DFT results

wurtzite BeO (P63mc), C on O's site; r²SCAN (remark: this charge state isn't settled); C–Be nearest-neighbour bond length for charge +1: 1.89 Å; distance of the C atom from the lattice site, charge +1: 0.02 Å; C–Be nearest-neighbour bond length for charge -1: 1.67 Å; distance of the C atom from the lattice site, charge -1: 0.11 Å; C–Be nearest-neighbour bond length for charge -2: 1.64 Å; distance of the C atom from the lattice site, charge -2: 0.12 Å
V_O defect in amorphous In-Ga oxide, In/Ga = 1/2, mean over sites; HSE06 (remark: a learned potential made the glass; not checked against measurements); lowest single-hop vacancy migration barrier, charge +2: 0.72 eV
Si-I, Co substitutional (CoSi), charge +1, no free-carrier scattering, 1e20 defects/cm³; r2SCAN + T-matrix and Boltzmann transport (remark: this method missed its lab check on dopants that give free carriers); κ_lat at 300 K with the defects modeled as pure mass disorder: 120 W/m-K; lattice thermal conductivity κL at 300 K including only the force-constant perturbation of the defect: 111 W/m-K
In single atom + V_Se(top) + V_Se(bottom), same column, in free-standing 1H-MoSe₂ monolayer, where it lands, in a periodic sheet of 79 atoms; r2SCAN+rVV10; E_HOMO − E_vac (atom side): -4.90 eV; E_LUMO − E_vac (atom side): -4.33 eV
underdense amorphous InGaZnO₄ of density 4.75 g/cm³, O atom (bonded to 1 In, 1 Ga and 1 Zn at 1.81 to 2.05 Å), defect-free, quenched sample 8; r²SCAN (remark: such values missed their lab check; a learned potential made the glass); ¹⁷O quadrupole coupling constant (C_Q): 5.99 MHz; asymmetry parameter η of the electric field gradient tensor: 0.12
anatase (TiO₂), complex formed by Al incorporated on the Ti sublattice and an O vacancy defect (AlTi–VO), charge +2, spin 1/2, about C1 symmetry; DD-PBE0 on HSE06 geometries (remark: the defect's images may have set the spin's place); N↑ − N↓ summed over all Al atoms: 0.00 electrons; N↑ − N↓ summed over all O atoms: 1.07 electrons; N↑ − N↓ summed over all Ti atoms: -0.07 electrons
breaking of the Si-O bond in a cluster model of SiO₂, Si(OH)₃-OSiH₃, by aqueous H₂O₂ along a pathway that preserves the latter's O-O bond, 3 further explicit waters, etchant at 1 mol/L, associative path; LC-ωPBE-D3(BJ)/SMD//B3LYP-D4 (remark: this method missed its lab check); reactant-complex free energy at 25 °C, referenced to the free reactants: 22.6 kJ mol⁻¹; relative Gibbs energy of the intermediate adduct (25 °C, separated reactants taken as zero): 80.9 kJ mol⁻¹; Gibbs free energy of TS2 (Si–O bond cleavage with H transfer) relative to the separated reactants at 25 °C: 97.7 kJ mol⁻¹; ΔGPC relative to isolated reactants (T = 25 °C): 52.7 kJ mol⁻¹
decomposition SiH₂N(CH₃)₂* → SiHN(CH₃)₂* + H* over Si-terminated PtSi(011), indexed with b < a < c; rev-vdW-DF2 (remark: this method missed its lab check); activation energy from the adsorbed reactant: 0.97 eV
θ-Al₂O₃ (C2/m), H at an interstitial site (Hᵢ), charge 0, spin 1/2, about Cs symmetry, nucleus: O with 3 Al at 1.77 to 1.87 Å, 2.21 Å from the atom with the most spin, mean of 2 alike; PBEsol on HSE06 geometries (remark: this charge is never the stable one); ¹⁷O A_iso: -37.6 MHz; ¹⁷O anisotropic HFCC A_aniso (A∥ = A_iso + 2A_aniso): -7.58 MHz; eQV_zz/h at the ¹⁷O nucleus: 2.69 MHz; net unpaired spin inside the atomic Voronoi polyhedron: 0.046 electrons
PhSH adsorbed on hydroxylated monoclinic HfO2(-111), with 2.3 terminal OH and 2.3 bridging OH per nm², coverage 0.76 per nm², intact; HSE06-D3//r2SCAN+rVV10 (remark: not checked against measurements); binding energy to the surface (negative if bound): -1.50 eV
amorphous In-Ga-Zn-O (In:Ga:Zn = 1:4:1), In atom (neighbours O at 2.11, 2.20, 2.20, 2.23, 2.24 and 2.33 Å; nearest metal Ga at 3.26 Å; 4.68 Å from the defect) at an O vacancy (charge +1; the missing O was bonded to 1 In, 2 Ga and 1 Zn; nearest metals In at 2.1 Å, Ga at 2.4 Å, Zn at 2.6 Å, Ga at 2.8 Å and Zn at 3.2 Å); LAK on r2SCAN geometries (remark: not checked against measurements; a learned potential made the glass; the isotropic part lacks core polarization; this form is never the stable one in HSE06); a_iso(¹¹⁵In): 75.0 MHz; smallest-magnitude principal value of the ¹¹⁵In hyperfine tensor: 75.0 MHz; ¹¹⁵In hyperfine interaction along the principal axis of second-strongest coupling: 75.0 MHz; ¹¹⁵In hyperfine interaction along the principal axis of strongest coupling: 76.0 MHz
amorphous In-Ga-Zn-O (In:Ga:Zn = 2:2:1), Ga atom (bonded to 4 O; 2.28 Å from the defect) at interstitial H (charge -1; as a hydroxyl; nearest metals Ga at 2.3 Å, Ga at 2.8 Å, In at 2.9 Å, Zn at 2.9 Å and In at 3.3 Å); r²SCAN (remark: not checked against measurements; a learned potential made the glass; metals trap two of the electrons, and in HSE06 such forms are almost never as stable as charge +1; includes a lasting rearrangement of the glass; without the cell's charged background, about 0.2 eV higher per unit of positive charge; with the core hole its sign may differ); initial-state Ga 1s binding energy relative to the average for gallium in the defect-free film: 0.16 eV; Ga 1s binding energy shift in the initial-state approximation, relative to the same atom without the defect: 0.07 eV
α-cristobalite SiO2(101) with 4.9 single silanols per nm², band of the skeletal bend at C bonded to Mo and O (mixed with the skeletal bend at Mo bonded to five C and O; the highest in wavenumber of 4 such; 2 modes per cell) at the reacting site after the step Mo(CO)6 → Mo(CO)5* + CO, 1.6 nm² cell; PBEsol (remark: such values missed their lab check in r2SCAN+rVV10; the product may have lower forms); harmonic freq. (intensity-weighted avg.): 602 1/cm
gaseous SiBr2⁺, doublet, cation of: dibromosilylene; ωB97X-D3(BJ); vibrational zero-point energy: 0.070 eV
O vacancy in amorphous In–Ga–Zn–O with a cation ratio In:Ga:Zn of 3:2:1, mean over sites, Fermi level at the conduction band minimum, against ½O2; DD-PBE0 (remark: a learned potential made the glass; not checked against measurements; some of its traps are shallow in r2SCAN, and may ionise in a larger cell); charged-state formation energy (q = 0): 3.59 eV
In1 P1 (F4̄3m), in shear on (001) along [110], other stresses relaxed; PBEsol (remark: not checked against measurements); engineering shear strain at peak shear stress: 30.2 %
gas-phase abstraction Ni(EtCp)2 + OH → Ni(cyclo[C(CHCH3)CHCHCHCH])(EtCp) + H2O; PBE0-D3(BJ)//ωB97X-D3(BJ) (remark: the same calculation in ωB97M-V missed its lab check on transition metals' reaction enthalpies); reaction enthalpy ΔHr (298 K): -145.1 kJ mol⁻¹
amorphous In-Ga-Zn-O (In:Ga:Zn = 2:3:1), O atom (bonded to 2 In and 1 Ga; 3.16 Å from the defect) at an O vacancy holding one H (charge -1; as H on metal; the missing O was bonded to 1 In and 2 Ga; nearest metals Ga at 2.0 Å, In at 2.1 Å, Ga at 2.2 Å, Ga at 2.6 Å and Ga at 3.4 Å); HSE06 on r2SCAN geometries (remark: such values missed their lab check; a learned potential made the glass; it may ionize in a larger cell; metals trap two of the electrons, and in HSE06 such forms are almost never as stable as charge +1); ¹⁷O quadrupole coupling constant (C_Q): 4.94 MHz
Co1 Si1 (P2₁3), carbon atoms randomly occupying silicon lattice sites, 12.0 per 100 lattice sites, or 24% of the Si sites; LDA on PBEsol geometries (remark: many defects may have changed form on relaxing; not fully relaxed); electronic density of states at the Fermi energy, N(EF): 0.30 states/(eV atom)
aluminum on gallium's site with extra hydrogen near the interface of amorphous SiO₂ on amorphous InGaZnO₄, model 2, 6.4 Å into the amorphous InGaZnO4 from interface 1; HISS (remark: one site in one model; not checked against measurements); detachment energy of hydrogen as a free atom when the Fermi level lies at the valence band edge of amorphous InGaZnO₄: 6.46 eV; dissociation energy for release of a free H atom, EF at midgap of a-InGaZnO₄: 4.68 eV; E_bind of H (isolated-atom reference, positive = stable against loss of the atom), EF at the amorphous InGaZnO₄ CBM: 2.91 eV
three-step Ru(COD)(CO)₃/O₃/H₂ thermal ALD process for Ru on Ru(0001), doses: 10 Pa for 2 s then 100 Pa for 10 s then 100 Pa for 10 s, with 5 s purges, cod: 1,5-cyclooctadiene; a mean-field microkinetic model on rev-vdW-DF2 (worse than guessing on published processes) (remark: this model missed its lab check; the model has no sink for the precursor's carbon, so any that stays limits growth; self-limited growth); net GPC (Ru, 400 °C): 2.2 atoms/nm²
Kr–Bi pair (neutral atoms, isolated), lowest electronic state found, spin-unrestricted; scalar-relativistic r2SCAN; twice the total spin projection (2S_z) at 0.8 Å: 1; twice the total spin projection (2S_z) at 0.9 Å: 1; twice the total spin projection (2S_z) at 1 Å: 1; twice the total spin projection (2S_z) at 1.1 Å: 1; twice the total spin projection (2S_z) at 1.2 Å: 1; twice the total spin projection (2S_z) at 1.3 Å: 1
3-atom iron nucleus on the graphene surface, unreacted with the surface; r2SCAN+rVV10 (remark: this method missed its lab check); energy of the heaped or upright form less the flat-lying form: -0.21 eV
CHNH* decomposition to HCN* + H* on the Si termination of C49-TiSi₂(021) in the a < c < b cell setting; rev-vdW-DF2; N-H bond length in the transition state (breaking bond): 1.35 Å; abs(ν_imag) at the TS, rigid slab: 1246 1/cm; net Bader charge on the adsorbate in the activated complex: -1.91 e; zero-point energy contribution to the forward activation barrier: -0.20 eV
intermediate in the gas-phase formation of MoO(C₂H₅)Cl₃ and Al(C₂H₅)₂Cl from MoOCl₄ and Al(C₂H₅)₃ via ligand exchange, singlet, with both the old and the new bonds, off the path; r2SCAN-D4//ωB97X-D3(BJ) (remark: not checked against measurements); relative enthalpy ΔH at 298 K (isolated reactants taken as zero): -49.4 kJ mol⁻¹
gaseous TiF⁺, triplet, cation of: titanium monofluoride; ωB97X-D3(BJ); vibrational zero-point energy: 0.047 eV; harmonic wavenumber (ωe): 764 1/cm
aq. reaction forming SiF(OH)₃ plus Hf(OH)₄ from HF plus Si(OH)₃(OHf(OH)₃), undissociated molecules at 1 mol/L in pure water, no explicit solvent; ωB97M-V/C-PCM//B3LYP-D4 (remark: checked against only a few measurements); Gibbs free energy change for the reaction at 25 °C: -16.3 kJ mol⁻¹
gaseous Cu(NHMe), name: (methylamido)copper; ωB97M-V//ωB97X-D3(BJ); weight of N-centered 2p orbitals in the vertical-ionization hole orbital: 72 %; weight of H-centered 1s orbitals in the vertical-ionization hole orbital: 9 %; weight of Cu-centered 3d orbitals in the vertical-ionization hole orbital: 8 %; weight of Cu-centered 4s orbitals in the vertical-ionization hole orbital: 6 %; root-mean-square radius of the orbital emptied on vertical ionisation: 1.5 Å
Y,Sc-codoped polar orthorhombic (Pca2_1) Hf₀.₅Zr₀.₅O₂ with Y on 6.25% and Sc on 6.25% of the cation sites and compensating vacancies on 3.12% of the O sites, stress-free, one quasi-random Hf14Zr14Y2Sc2O62 cell, uniform polarization reversal through the tetragonal structure; PBEsol (remark: not checked against measurements; the polar phase is strongly distorted); energy of the switched state relative to the initial state, with the dopant sites unchanged: 13.3 meV per formula unit; spontaneous polarization Ps (half the switched charge along c): 36.9 μC cm⁻²
Mo native oxide, modeled as a-MoO₃ with 4.1 OH/nm², reaction SiMe3(NMe2) → SiMe3* + NMe2* (SiMe3(NMe2) = (dimethylamino)trimethylsilane), 1.46 nm² cell; optB88-vdW//r2SCAN+rVV10 (remark: r2SCAN+rVV10 missed its lab check on barriers; one patch of a glass that a learned potential made); apparent barrier (transition state vs. separated reactants): 0.13 eV
Sn-doped rutile TiO₂ (1 Sn replacing Ti in 8 formula units), (110) film clamped to the lattice of RuO2, space group C2/m; r2SCAN+rVV10 (remark: not checked against measurements); O contribution to the valence band maximum: 1; Ti character of the CBM: 0.95; O character of the CBM: 0.05
RhF₆/RhSi(011) (MnP-type, Si-terminated, axes b < a < c); rev-vdW-DF2; zero-point energy change on adsorption (ΔZPE): -0.02 eV; sum of net atomic Bader charges over the adsorbate: -2.07 e; ΔWF on adsorption, 1.58 nm² per adsorbate: 1.77 eV; highest harmonic vibrational frequency of the adsorbate: 622 1/cm